Q: What does r2SCAN, against HSE06's band edges give for Si at the P position in phosphoryl nitride (space group I2₁2₁2₁, orthorhombic)?
A: The acceptor transition level of the dopant relative to the valence-band maximum is 1.75 eV and the ionisation energy of the defect's deepest level with respect to the closer band edge is 1.75 eV.

Task: estimate the r2SCAN result for Ti₉N₁₀ (space group P-4, tetragonal).
Answer: enthalpy of formation -1.84 eV/atom

Q: What does r2SCAN give for Co5GeB2 (space group I4/mcm)?
A: The cell volume per atom is 9.6 Å³/atom.

Task: estimate the r2SCAN result for Sc2Ti3CN4 (space group Cmcm).
Answer: mass density 4.85 g cm⁻³, decomposition energy ΔEd (compound minus competing phases) 39 meV atom⁻¹, atomization energy per atom 6.72 eV/atom and density of states at the Fermi energy 0.23 per eV per atom

Task: estimate the r2SCAN result for ScBeZnMgNaSe₅ (space group Pm, monoclinic).
Answer: calculated bandgap energy 1.11 eV

Q: What does HSE06 give for Ba4P2S (space group I-42d)?
A: The calculated lowest direct bandgap is 1.91 eV.

Q: What does HSE06 give for PbIn2O5 (space group Cmcm)?
A: The calculated bandgap energy is 1.56 eV.

Task: estimate the r2SCAN result for ScGd₇Si₆O₂₄ (space group R3, rhombohedral).
Answer: cell volume per atom 12.6 Å³/atom

Q: What does r2SCAN give for Y₂Po₃ (space group R-3m, rhombohedral)?
A: The mass density is 6.99 g cm⁻³, the decomposition energy ΔEd (compound minus competing phases) is 63 meV atom⁻¹ and the atomization energy per atom is 4.26 eV/atom.

Q: What does r2SCAN+D4 give for Lu₃C (space group P-3m1, trigonal)?
A: The mass density is 9.79 g cm⁻³, the decomposition energy ΔEd (compound minus competing phases) is 26 meV atom⁻¹ and the density of states at the Fermi energy is 0.52 per eV per atom.

Q: What does r2SCAN give for Ti₄O₃N (space group Pm-3m, cubic)?
A: The magnetic moment is 0.03 μ_B/atom.

Q: What does r2SCAN+rVV10 give for HgMg₃Cu₃SbO₈ (space group R-3m, rhombohedral)?
A: The enthalpy of formation is -1.75 eV/atom.

Task: estimate the r2SCAN result for Y2CoIn (space group P4/mmm).
Answer: elongation of the equilibrium morphology 1, flatness of the crystal's equilibrium form 1, dominant facet family's share of the equilibrium crystal shape (ECS) area 45 %, Wulff-shape surface energy Σγ_hkl A_hkl/ΣA_hkl 1.23 J/m², formation energy ΔEf for a 5 nm crystallite -0.155 eV/atom and sphericity of the Wulff shape 0.95

Q: What does r2SCAN+rVV10 give for BiCsTeS (space group P2₁/c, monoclinic)?
A: The cell volume per atom is 36.0 Å³/atom.

Task: estimate the r2SCAN+D4 result for TaHf₂Se₆ (space group P-31m, trigonal).
Answer: compression modulus 34 GPa

Task: estimate the r2SCAN result for He in an interstitial position in Ti₄N₅ (space group C2/m, monoclinic) (remark: in a cell of 18 atoms).
Answer: binding energy Eb of one inserted He atom -1.07 eV and V(host + one He atom) − V(host) 2.1 Å³